Computed values

Task: estimate the r2SCAN result for FeIrRhSc (space group F-43m).
Answer: atomic volume 15.0 Å^3/atom

Q: What does MACE-MPA-0 (machine-learned potential) give for Pb6SSe4Te (space group Cm)?
A: The atomic volume is 30.6 Å^3/atom.